Calculated properties

formula  symmetry  theory  result
Sc2 Zn2 Zr3  R3m  DFT (r2SCAN)  unscreened plasma frequency 1.39 eV; rms Fermi velocity ⟨v_F²⟩^(1/2) 2.37 ×10⁵ m/s; ρ·λ 64.8 ×10⁻¹⁶ Ω m²; minimum plasma energy ħω_p 1.05 eV; plasma frequency along the direction where it is highest 1.53 eV; ρλ product along the best axis 56.5 ×10⁻¹⁶ Ω m²
BaF  R-3m  DFT (r2SCAN)  Bader volume averaged over Ba sites 42.6 Å^3; Bader volume averaged over F sites 17.5 Å^3
KCN  Pmmn  DFT (r2SCAN)  Vzz(N) -9.06 ×10²¹ V/m²; asymmetry parameter of the electric field gradient at N 0.03; absolute value of the nuclear quadrupole coupling constant of nitrogen 4.48 MHz; highest N NQR frequency 3.39 MHz
Br8 Li3 Mn2  C2/m  r2SCAN+U+rVV10  ΔHf -1.27 eV atom⁻¹